Simulation summary

Within r2SCAN+rVV10//rev-vdW-DF2, AlCl adsorbed on Rh(111) precovered with 9.9 AlCl per nm² (1.01 nm² cell) (remark: the same calculation in rev-vdW-DF2 missed its lab check on clean surfaces; the layer rearranges into a higher form than its reference, and a lower one may exist; the slab's lower magnetic state isn't used) is found to have an adsorption energy (negative if bound) of -1.77 eV and a change in adsorption energy from the clean surface (positive if weaker) of 2.10 eV.
HfCp(NMe2)3 on the bare (100) face of Cu (molecular adsorption, coverage 0.99 nm⁻²) was studied in vdW-DF2 (remark: the same calculation in r2SCAN+rVV10 missed its lab check), where its adsorption energy (negative if bound) equals -0.74 eV.
Within rev-vdW-DF2, AlH(CH3)2 adsorbed on Al-terminated θ-CuAl2(001) precovered with 2.2 Me-amd per nm² (1.83 nm² cell, Me-amd: N,N'-dimethylacetamidinate) (remark: this method missed its lab check on clean surfaces; the layer has a lower arrangement that the search missed) is found to have an adsorption energy (negative if bound) of -2.01 eV.
Within ωB97M-V//r2SCAN+rVV10, InMe3 adsorbed on hydroxylated α-Al2O3(1-102), with 4.1 terminal OH and 4.1 bridging OH per nm² (coverage 0.82 per nm², intact) (remark: not checked against measurements) is found to have an adsorption energy (negative if bound) of -1.36 eV.
Within r2SCAN+rVV10 in VASP, SiHCl3 adsorption on chlorinated rutile-phase TiO2(110) (2.6 Cl_t and 2.6 Cl_br per nm²) (molecular adsorption, coverage 0.87 nm⁻²) (remark: not checked against measurements; depends on the slab's thickness) is found to have an adsorption energy (negative if bound) of -0.66 eV.
Within RPBE//rev-vdW-DF2, MoO2I2 on CO-precovered Mo(110) (10.7 CO/nm²) (A = 1.12 nm²) (remark: the same calculation in rev-vdW-DF2 missed its lab check on clean surfaces; the layer rearranges into a higher form than its reference, and a lower one may exist) is found to have an adsorption energy (negative if bound) of 2.09 eV.
Within ωB97M-V//r2SCAN+rVV10, atomic N adsorbed on β-Si3N4(10-10) with 4.5 NH2 and 4.5 NH per nm² (surface coverage 0.76 /nm²) (remark: not checked against measurements; at best metastable, as a reacted form is lower in r2SCAN+rVV10; a bond of the surface opens) is found to have an adsorption energy (negative if bound) of -1.43 eV and an adsorption energy (against half a free N2 molecule) of 3.57 eV.
Within RPBE-D3//r2SCAN+rVV10, AcOH adsorbed on the bare InAs(110) surface (molecular adsorption, coverage 0.64 nm⁻²) (remark: the same calculation in r2SCAN+rVV10 missed its lab check) is found to have an adsorption energy (negative if bound) of -0.68 eV.
Within rev-vdW-DF2//r2SCAN+rVV10, N2H4 on the clean bixbyite Y2O3(111) surface (molecular adsorption, coverage 0.52 nm⁻²) is found to have an adsorption energy (negative if bound) of -1.40 eV.
Within rev-vdW-DF2, Cl-precovered Ru(0001) (5.9 Cl per nm²) with adsorbed CH3CH2I (A = 1.02 nm²) (remark: this method missed its lab check on clean surfaces) is found to have an adsorption energy (negative if bound) of -1.14 eV and a change in adsorption energy from the clean surface (positive if weaker) of 0.29 eV.
Within HSE06-D3//r2SCAN+rVV10, CoCp(CO)2 adsorbed on amorphous HfO2 with 6.7 F per nm² (molecular adsorption, coverage 0.84 nm⁻²) (remark: not checked against measurements; one small patch, and a learned potential made the glass; the surface is metastable, as it has a lower form) is found to have an adsorption energy (negative if bound) of -1.29 eV.
Ru/Si-terminated CsCl-type RuSi(110) precovered with 5.1 I per nm², with HI adsorbed (A = 0.97 nm²) was studied in optB88-vdW//rev-vdW-DF2 (remark: the same calculation in rev-vdW-DF2 missed its lab check on clean surfaces), where its adsorption energy (negative if bound) equals -0.53 eV and its change in adsorption energy from the clean surface (positive if weaker) equals 0.02 eV.
Within rev-vdW-DF2, Mo(CO)6 adsorbed on the clean Ta(110) surface (molecular adsorption, coverage 0.81 nm⁻²) (remark: the same calculation in r2SCAN+rVV10 missed its lab check) is found to have an adsorption energy (negative if bound) of -8.72 eV.
Within HSE06-D3//r2SCAN+rVV10, HNMe2 adsorbed on GaN(0001), with H on three in four of the top Ga atoms (molecular adsorption, coverage 0.95 nm⁻²) (remark: not checked against measurements; the slab has an unscreened polarization field; a bond of the surface opens) is found to have an adsorption energy (negative if bound) of -1.87 eV.
Mo(CO)6 on an unpassivated Si0.5Ge0.5(100) film surface, buckled dimers, primitive (2×2) reconstruction (molecular adsorption, coverage 0.82 nm⁻²) was studied in ωB97M-V//r2SCAN+rVV10 (remark: the same calculation in r2SCAN+rVV10 missed its lab check; one random arrangement of the alloy; at best metastable, as a reacted form is lower in r2SCAN+rVV10), where its adsorption energy (negative if bound) equals -0.62 eV.
MoO2Cl2/TiC(100), clean surface (molecular adsorption, coverage 0.82 nm⁻²) was studied in vdW-DF2 (remark: the same calculation in r2SCAN+rVV10 missed its lab check), where its adsorption energy (negative if bound) equals -2.88 eV.